- CaPb$_2$SnS$_4$ (#10): mBEEF (remark: doubtful) mean electron effective mass 0.16 electron masses
- AgGaP$_2$S$_6$ (#5), ultrathin sheet, 1 layer: TASK mean electron effective mass 0.87 electron masses
- Fr4TlBr5 (I4): r²SCAN (remark: doubtful) mean electron effective mass 0.84 electron masses
- CsKMg2Sb2 (P4mm): HSE06 mean electron effective mass 0.28 electron masses
- Pb$_4$CdS$_3$Se$_2$ (#107): TASK mean electron effective mass 0.22 electron masses
- LaSeO$_3$F (#2): TM mean electron effective mass 2.57 electron masses
- InGa$_3$Al$_4$SbAs$_7$ (#1): GGA-PBEsol mean electron effective mass 0.05 electron masses
- Ag$_2$GeS$_2$Te (#36): r²SCAN mean electron effective mass 0.13 electron masses
- As$_2$Te$_2$S (#12): rev-vdW-DF2 (remark: doubtful: the gap is so narrow that the bands may be inverted) mean electron effective mass 0.18 electron masses
- magnesium pyrovanadate (Mg$_2$V$_2$O$_7$) (#12): MS1 (remark: doubtful) mean electron effective mass 2.10 electron masses
- Sr$_4$SeSI$_4$ (#12): r2SCAN+D3(BJ) (remark: doubtful) mean electron effective mass 0.59 electron masses
- Cs$_4$SrCaMg$_2$Bi$_4$ (#121): GGA-PBEsol mean electron effective mass 0.11 electron masses